DFT results

Compound & System & Method & Remark & Result \\
\hline
polar Pca2₁ Hf$_{0.5}$Zr$_{0.5}$O$_2$ with cation-site fractions of 6.25% Lu and 6.25% Ta & zero stress, one Hf$_{14}$Zr$_{14}$Lu$_2$Ta$_2$O$_{64}$ SQS supercell, coherent switching path through the t-phase & r2SCAN+rVV10 & - & V/N$_{cation}$ at the transition state 33.65 Å3; calculated energy gap (at the transition state) 4.26 eV \\
zinc-blende-type Al$_{0.83}$Sc$_{0.17}$N alloyed with Ga at a cation fraction of 50% & fully relaxed, single Ga$_{24}$Al$_{16}$Sc$_8$N$_{48}$ SQS & r2SCAN+rVV10 & - & average volume per cation 22.93 Å3 \\
wurtzite GaN with substitutional Zn (8.33% of cations) and substitutional O (8.33% of anions) & zero stress, single Ga$_{44}$Zn$_4$N$_{44}$O$_4$ SQS, homogeneous polarization switching via the nonpolar h-BN-like phase & r2SCAN+rVV10 & - & V/N$_{cation}$ at the transition state 22.27 Å3; axial ratio c/a at the transition state 1.421; calculated energy gap (at the transition state) 1.80 eV \\
monoclinic (P21/c) ZrO2 with Gd on 6.25% of the cation sites and compensating vacancies on 1.56% of the O sites & clamped to the polar phase's (001) plane at -1% biaxial strain, in its own lowest orientation, one quasi-random Zr30Gd2O63 cell & r2SCAN+rVV10 & - & average volume per cation 34.94 Å3; average in-plane stress (positive = tensile, negative = compressive) -5.5 GPa \\
t-phase ZrO$_2$ (P42/nmc) with 6.25% La (cation-site basis) and 1.56% compensating O vacancies (O-site basis) & fully relaxed, single Zr$_{30}$La$_2$O$_{63}$ SQS & r2SCAN+rVV10 & - & average volume per cation 34.23 Å3 \\
polar Pca2₁ HfO$_2$ containing Ca on 3.12% of cation sites together with compensating O-site vacancies on 1.56% of O sites & in-plane lattice fixed to the polar phase's (001) plane at -2% biaxial strain, most stable orientation of this phase, one Hf$_{31}$CaO$_{63}$ special quasirandom structure & r2SCAN+rVV10 & - & average volume per cation 33.18 Å3; average in-plane stress (positive = tensile, negative = compressive) -1.1 GPa \\
polar Pca2₁ Hf$_{0.5}$Zr$_{0.5}$O$_2$ containing Dy on 12.5% of cation sites together with compensating O-site vacancies on 3.12% of O sites & 0 GPa, one Hf$_{14}$Zr$_{14}$Dy$_4$O$_{62}$ quasirandom supercell, lowest of the unconstrained ferroelectric switching paths found, 32 formula units & r2SCAN+rVV10 & 4f levels left out & V/N$_{cation}$ at the transition state 34.11 Å3; calculated energy gap (at the transition state) 3.85 eV \\
antipolar orthorhombic Pbca ZrO$_2$ with a silicon cation fraction of 6.25% & in-plane lattice fixed to the polar phase's (111) plane at -2% biaxial strain, most stable orientation of this phase, one Zr$_{30}$Si$_2$O$_{64}$ special quasirandom structure & r2SCAN+rVV10 & - & average volume per cation 32.97 Å3; average in-plane stress (positive = tensile, negative = compressive) -4.8 GPa \\
B-Gd co-doped wurtzite AlN with 12.5% B and 12.5% Gd on the cation sites & fully relaxed, single Al$_{36}$B$_6$Gd$_6$N$_{48}$ SQS & r2SCAN+rVV10 & - & average volume per cation 21.77 Å3; c/a axial ratio 1.584; average internal parameter u 0.3804 \\
polar orthorhombic (Pca21) Hf0.5Zr0.5O2 with Ga on 6.25% of the cation sites, Sc on 6.25% of the cation sites and compensating vacancies on 3.12% of the O sites & stress-free, one quasi-random Hf14Zr14Ga2Sc2O62 cell & r2SCAN+rVV10 & a more distorted form of the stress-free polar phase is lower & average volume per cation 33.41 Å3; average anion off-centering along the polar direction, relative to the fluorite sites 0.205 Å \\
planar-constrained hexagonal h-Al$_{0.67}$Sc$_{0.33}$N with 16.7% of the cations replaced by Ga & pinned to the wurtzite polymorph's (0001) surface mesh, biaxial in-plane strain of -1%, cation disorder from a single Al$_{24}$Sc$_{16}$Ga$_8$N$_{48}$ SQS & r2SCAN+rVV10 & - & average volume per cation 21.01 Å3; c/a axial ratio 1.431; average in-plane stress (positive = tensile, negative = compressive) -30.7 GPa \\
substoichiometric polar Pca2_1 Hf$_{0.25}$Zr$_{0.75}$O$_2$ with uncompensated oxygen vacancies occupying 3.12% of the O sublattice & 0 GPa, one Zr$_{24}$Hf$_8$O$_{62}$ quasirandom supercell, lowest of the unconstrained ferroelectric switching paths found, 32 formula units & r2SCAN+rVV10 & - & V/N$_{cation}$ at the transition state 33.65 Å3; calculated energy gap (at the transition state) 1.24 eV \\